Calculated properties

compound, case, functional, remark, result
polar orthorhombic (Pca21) Hf0.5Zr0.5O2 with Ce on 6.25% of the cation sites, "clamped to the polar phase's (111) plane at +1% biaxial strain, in its own lowest orientation, one quasi-random Hf15Zr15Ce2O64 cell", r2SCAN+rVV10, -, "unit-cell volume per cation site 34.41 Å3; σ∥ (mean in-plane stress, tensile positive) 3.8 GPa"
"tetragonal (P42/nmc) phase of Hf0.5Zr0.5O2 doped with Zn on 3.12% of cation sites, with 1.56% of the O sites vacant for charge compensation", "Zr16Hf15ZnO63 SQS supercell, one configuration, matched to the polar phase's (111) plane at -2% biaxial strain, own lowest-energy orientation", r2SCAN+rVV10, "the tetragonal cell is distorted, and is tetragonal only on average", "unit-cell volume per cation site 33.54 Å3; σ∥ (mean in-plane stress, tensile positive) -1.3 GPa"
polar orthorhombic (Pca21) ZrO2 with Si on 6.25% of the cation sites, "(111) film, -1% epitaxial strain, one Zr30Si2O64 SQS supercell", r2SCAN+rVV10, -, "unit-cell volume per cation site 33.48 Å3; average anion off-centering along the polar direction, relative to the fluorite sites 0.220 Å; σ∥ (mean in-plane stress, tensile positive) -3.9 GPa"
wurtzite AlN containing 25 at.% dysprosium relative to total cations, "stress-free, Al36Dy12N48 SQS supercell, one configuration", r2SCAN+rVV10, -, unit-cell volume per cation site 23.93 Å3; lattice constant ratio (c/a) 1.565; average internal parameter u 0.3888
polar o-Hf0.5Zr0.5O2 with 12.5% of the cations replaced by Ga and 3.12% of the O sites left vacant as compensation, "(001) film, +2% epitaxial strain, one Hf14Zr14Ga4O62 SQS supercell", r2SCAN+rVV10, the polar phase is strongly distorted, "unit-cell volume per cation site 34.27 Å3; average anion off-centering along the polar direction, relative to the fluorite sites 0.173 Å; σ∥ (mean in-plane stress, tensile positive) 6.8 GPa"
"Sc/F co-substituted polar orthorhombic HfO2, Sc at 12.5% of the cation sublattice and F at 6.25% of the anion sublattice", "fully relaxed, one Hf28Sc4O60F4 SQS, lowest unconstrained polarization switching pathway found for 32 f.u.", r2SCAN+rVV10, -, transition-state volume per cation 32.93 Å3; theoretical band-gap energy (at the transition state) 4.98 eV
"tetragonal (P42/nmc) phase of Hf0.5Zr0.5O2 doped with Y on 6.25% of cation sites, with 1.56% of the O sites vacant for charge compensation", "Hf15Zr15Y2O63 SQS supercell, one configuration, matched to the polar phase's (111) plane at -2% biaxial strain, own lowest-energy orientation", r2SCAN+rVV10, "the tetragonal cell is distorted, and is tetragonal only on average", "unit-cell volume per cation site 33.47 Å3; σ∥ (mean in-plane stress, tensile positive) -2.0 GPa"
monoclinic (P21/c) HfO2 with Sr on 3.12% of the cation sites and compensating vacancies on 1.56% of the O sites, "clamped to the polar phase's (001) plane at +2% biaxial strain, in its own lowest orientation, one quasi-random Hf31SrO63 cell", r2SCAN+rVV10, -, "unit-cell volume per cation site 34.64 Å3; σ∥ (mean in-plane stress, tensile positive) -0.5 GPa"
tetragonal (P42/nmc) Hf0.5Zr0.5O2 with Er on 6.25% of the cation sites and compensating vacancies on 1.56% of the O sites, "clamped to the polar phase's (111) plane at -2% biaxial strain, in its own lowest orientation, one quasi-random Hf15Zr15Er2O63 cell", r2SCAN+rVV10, "the tetragonal cell is distorted, and is tetragonal only on average", "unit-cell volume per cation site 33.44 Å3; σ∥ (mean in-plane stress, tensile positive) -2.0 GPa"
zinc-blende-type GaN alloyed with Sb at a cation fraction of 8.33%, "stress-free, Ga44Sb4N48 SQS supercell, one configuration", r2SCAN+rVV10, -, unit-cell volume per cation site 23.44 Å3
"AlN with 16.7% cation-site In doping in the layered-hexagonal (h-BN-type) phase, layers held planar", "on a wurtzite-phase (0001) template at +3% epitaxial strain, single quasirandom Al40In8N48 supercell", r2SCAN+rVV10, -, "unit-cell volume per cation site 20.63 Å3; lattice constant ratio (c/a) 1.366; σ∥ (mean in-plane stress, tensile positive) -12.3 GPa"
"GaN with 16.7% cation-site La doping in the layered-hexagonal (h-BN-type) phase, layers held planar", "on a wurtzite-phase (0001) template at 0% epitaxial strain, single quasirandom Ga40La8N48 supercell", r2SCAN+rVV10, -, "unit-cell volume per cation site 26.06 Å3; lattice constant ratio (c/a) 1.655; σ∥ (mean in-plane stress, tensile positive) -7.2 GPa"
"HfO2 (Pbcn, SG 60)", "coherent with the (001) plane of the polar phase at 0% biaxial strain, in its own most stable orientation", r2SCAN+rVV10, -, "unit-cell volume per cation site 36.86 Å3; σ∥ (mean in-plane stress, tensile positive) 4.9 GPa"
"rock salt-type AlN:Mg,Hf (16.7% Mg, 16.7% Hf, relative to all cations)", "stress-free, Al32Mg8Hf8N48 SQS supercell, one configuration", r2SCAN+rVV10, -, unit-cell volume per cation site 18.45 Å3
non-polar orthorhombic (Pbcn) Hf0.5Zr0.5O2 with Te on 3.12% of the cation sites, "stress-free, one quasi-random Zr16Hf15TeO64 cell", r2SCAN+rVV10, -, unit-cell volume per cation site 36.71 Å3
zinc blende GaN with Ca on 8.33% of the cation sites and Hf on 8.33% of the cation sites, "stress-free, one quasi-random Ga40Ca4Hf4N48 cell", r2SCAN+rVV10, -, unit-cell volume per cation site 24.10 Å3
HfO2 in the centrosymmetric orthorhombic Pbcn structure with aluminum substituting for 12.5% of the cations and fluorine for 6.25% of the anions, "stress-free, Hf28Al4O60F4 SQS supercell, one configuration", r2SCAN+rVV10, -, unit-cell volume per cation site 35.13 Å3
antipolar orthorhombic (Pbca) ZrO2 with Al on 6.25% of the cation sites and compensating vacancies on 1.56% of the O sites, "clamped to the polar phase's (001) plane at +3% biaxial strain, in its own lowest orientation, one quasi-random Zr30Al2O63 cell", r2SCAN+rVV10, -, "unit-cell volume per cation site 34.40 Å3; σ∥ (mean in-plane stress, tensile positive) 10.6 GPa"
wurtzite GaN with Zn on 4.17% of the cation sites and Hf on 4.17% of the cation sites, "stress-free, one quasi-random Ga44Zn2Hf2N48 cell, lowest unconstrained path found for polarization reversal in 48 formula units", r2SCAN+rVV10, -, transition-state volume per cation 23.54 Å3; c/a (TS) 1.642; theoretical band-gap energy (at the transition state) 2.05 eV
polar orthorhombic (Pca21) HfO2 with Ti on 6.25% of the cation sites, "(111) film at -1% biaxial strain, one quasi-random Hf30Ti2O64 cell, uniform polarization reversal with the polar and spacer layers swapping roles", r2SCAN+rVV10, -, transition-state volume per cation 34.03 Å3; theoretical band-gap energy (at the transition state) 3.82 eV
zinc blende ZnO with Ti on 2.08% of the cation sites and compensating vacancies on 2.08% of the cation sites, "stress-free, one quasi-random Zn46TiO48 cell", r2SCAN+rVV10, -, unit-cell volume per cation site 23.42 Å3
wurtzite GaN with Y on 8.33% of the cation sites, "(0001) film at -3% biaxial strain, one quasi-random Ga44Y4N48 cell", r2SCAN+rVV10, -, "unit-cell volume per cation site 22.61 Å3; lattice constant ratio (c/a) 1.696; average internal parameter u 0.3700; σ∥ (mean in-plane stress, tensile positive) -12.6 GPa"
"Ca,Mo-codoped polar orthorhombic ZrO2 (Pca2₁) with 3.12% Ca and 3.12% Mo on the cation sites", "stress-free, Zr30CaMoO64 SQS supercell, one configuration", r2SCAN+rVV10, -, "unit-cell volume per cation site 33.99 Å3; average anion off-centering along the polar direction, relative to the fluorite sites 0.283 Å"
"polar orthorhombic (Pca21) ZrO2 with Ce on 6.25% of the cation sites, with the dopants filling adjacent cation planes in turn, normal to the polar phase's c axis", "stress-free, Zr30Ce2O64 cell", r2SCAN+rVV10, -, "unit-cell volume per cation site 34.38 Å3; average anion off-centering along the polar direction, relative to the fluorite sites 0.278 Å"